## Cl migration (inward) at tetragonal WSi2(112) (Si termination), Cl coverage 1.2 nm⁻², inward, lowest-energy surface site → lowest-energy site at 2.15–4.3 Å depth
r2SCAN+rVV10 + harmonic transition-state theory on rescaled rev-vdW-DF2 geometries and vibrations results
remark: not checked against measurements; rough, as the saddle is mainly a motion of other atoms; the saddle leads to a state with a displaced host atom
base-10 logarithm of the rate constant in s⁻¹ at 200 °C: -102.7
base-10 logarithm of the rate constant in s⁻¹ at 300 °C: -82.7
base-10 logarithm of the rate constant in s⁻¹ at 400 °C: -68.7

## amorphous Y2Si2O7, reaction Y-O + NH3 → Y-NH2 + H-O of one molecule with one Y-O bond, at one 2.3 Å bond picked as typical, with the attacked Y bonded to 7 O, and the leaving O to 1 Si and 3 Y at angles of 98°, 105° and 129° to the bond
transition-state theory on r2SCAN+rVV10 results
remark: not checked against measurements; a learned potential made the glass; other bonds change too; the search is unsure in glasses with a metal; the attacked bond doesn't fully break; no tunnelling or back reaction
common logarithm of the rate constant in s⁻¹ at T = 400 °C, given a molecule neighboring the bond: -5.4
decadic logarithm of the rate in s⁻¹, normalised per bond, with the dissolved molecules in equilibrium with 1 bar of gas at 400 °C: -13.3
common logarithm of the rate constant in s⁻¹ at T = 900 °C, given a molecule neighboring the bond: 2.4
decadic logarithm of the rate in s⁻¹, normalised per bond, with the dissolved molecules in equilibrium with 1 bar of gas at 900 °C: -5.4

## outward diffusion of F at the Si-terminated IrSi(011) surface, axes b < a < c, 1.3 F atoms/nm², from its most stable site 2.15 to 4.3 Å deep to that up to 2.15 Å deep
BEEF-vdW + harmonic transition-state theory on rescaled rev-vdW-DF2 geometries and vibrations results
remark: not checked against measurements; a whole plane shifted sideways, so it may depend on the slab's size
base-10 logarithm of the rate constant in s⁻¹ at 200 °C: 8.1
base-10 logarithm of the rate constant in s⁻¹ at 300 °C: 8.9
base-10 logarithm of the rate constant in s⁻¹ at 400 °C: 9.5

## phosphosilicate glass with one P to eight Si (modelled as Si32P4O74), reaction P-O + HBr → P-Br + H-O of one molecule with one P-O bond, at one 1.56 Å bond picked as typical, with the attacked P bonded to 4 O, and the leaving O to 1 P and 1 Si at an angle of 127° to the bond
transition-state theory on r2SCAN+rVV10 results
remark: not checked against measurements; the glass is a bond-switching model; other bonds change too; may be several orders of magnitude too high; the highest of 2 saddles; a higher saddle may lie on the way; no tunnelling or back reaction
common logarithm of the rate constant in s⁻¹ at T = 25 °C, given a molecule neighboring the bond: -32.3
decadic logarithm of the rate in s⁻¹, normalised per bond, with the dissolved molecules in equilibrium with 1 bar of gas at 25 °C: -36.1